MgHgS2 [Cm], (010) surface, 8.2 Å film; sX-LDA; valence band maximum below the vacuum level: 6.78 eV
Ni13Au3 [Amm2], Pt substituting for Au (next to 2 Au and 10 Ni), 1 in 6; DFT-PBEsol; electronic density of states near the Fermi level (within about 0.4 eV): 1.488 states/eV per atom; total spin magnetic moment of the cell: 15.95 Bohr magnetons; largest atomic spin magnetic moment: 0.692 Bohr magnetons
GaYSe2(11-20) surface [R-3m], 8.1 Å thick film; DFT-PBEsol; valence band maximum below the vacuum level: 4.01 eV
ZnTi8Sb2 [P-1], neutral Ti vacancy defect (v_Ti) (site 3 of 4), vs. pure elements, 33 atoms/cell; optB88-vdW (remark: doubtful: it includes the strain energy of another functional's geometry); ΔE_f: 1.29 eV
Ga4Ti2La, (100)-cut slab, around 14 Å in thickness, indices relative to the ordered structure's axes, outermost Ga exchanged for In; HISS; electronic density of states near the Fermi level (within about 0.2 eV): 0.782 states/eV per atom
ScNbGe, (001) film, about 7 Å thick (on the ordered crystal's own axes), with Sb for the outermost Sc; BLYP (remark: doubtful); electronic density of states near the Fermi level (within about 0.2 eV): 0.441 states/eV per atom
Mn6SiGe [P4/mmm]; PBEsol+DMFT; maximum dynamically screened moment of a d shell in the paramagnetic state: 2.850 Bohr magnetons; maximum equal-time d-shell moment: 3.166 Bohr magnetons
GaVO3(010) surface [Cmcm], 12.1 Å thick film; DFT-PBEsol (remark: not the ground state); electronic density of states near the Fermi level (within about 0.2 eV): 0.579 states/eV per atom; spin polarization near the Fermi level: 99.96 %; largest atomic spin magnetic moment: 1.672 Bohr magnetons
InY3O [P6_3/mmc], neutral H interstitial (H_i), vs. pure elements, 30 atoms/cell; DFT-PBEsol; ΔE_f: -0.88 eV
NiCoAs(110) surface [F-43m], 3.8 Å thick film; DFT-r2SCAN; avg. NN distance r_NN: 2.311 Å; z_max − z_min of the slab's atomic positions: 2.149 Å; minimum interatomic distance: 2.306 Å
Ni2YSb2 [P4/nmm]; MACE-MPA-0 (machine-learned potential) (remark: without LO-TO splitting); highest optical phonon frequency at Γ: 235 cm^-1
Hf2VSnS8 [P2/m], neutral Hf vacancy, 36-atom cell; rVV10 (remark: doubtful: the moment doesn't fit the electron count, so bands are partly filled on this k-mesh); electronic density of states near the Fermi level (within about 0.4 eV): 0.326 states/eV per atom; spin polarization near the Fermi level: -9.79 %; total spin magnetic moment of the cell: 0.839 Bohr magnetons; largest atomic spin magnetic moment: 0.173 Bohr magnetons
Mo2WSi6 [Fmmm]; DFT-PBEsol (remark: without LO-TO splitting); highest optical phonon frequency at Γ: 441 cm^-1
V2Ti6CN3 [Cm], P replacing N (P_N) (site 2 of 3), P doping level: 16.7%; DFT-PBEsol; electronic density of states near the Fermi level (within about 0.4 eV): 0.663 states/eV per atom
SrNa2O2 [P-3m1]; DFT-r2SCAN; V/N: 15.0 Å³/atom
Sn8Pt3Ni5 [C2/m]; AM05; calculated band gap E_g: 0.00 eV
CoNi3Cu2 [P4mm]; DFT-PBEsol; lowest q = 0 optical phonon frequency ν_opt (minus sign if imaginary): 102.7 cm^-1
W3TaSe8 [Imm2], Br replacing Se (Br_Se) (site 4 of 4), substituted fraction x = 1/16; GFN1-xTB (tight binding); electronic density of states near the Fermi level (within about 0.4 eV): 0.358 states/eV per atom
tantalum pentoxide (Ta2O5) [Cmmm], Pd replacing Ta (Pd_Ta), Pd doping level: 12.5%; MS0; total spin magnetic moment of the cell: 1 Bohr magnetons; largest atomic spin magnetic moment: 0.297 Bohr magnetons
LaY2Ag3 [P4/mmm]; BEEF-vdW; electronic density of states near the Fermi level (within about 0.4 eV): 1.010 states/eV per atom
Au3Ag6In2 [C2/m]; PET-OMAD-S (machine-learned potential); V/N: 17.4 Å³/atom
FeRh2Co [I-4m2]; DFT-r2SCAN; magnetization M: 1.54 μB per atom
Sn2Zn3CuPt [P6_3/mmc], Mg replacing Sn (Mg_Sn), substituted fraction x = 1/12; DFT-r2SCAN; electronic density of states near the Fermi level (within about 0.4 eV): 0.241 states/eV per atom
Pd5Fe, (010)-cut slab, thickness ~11 Å, Ni replacing the outermost Pd atoms; DFT-HSE06; calculated band gap E_g: 0.00 eV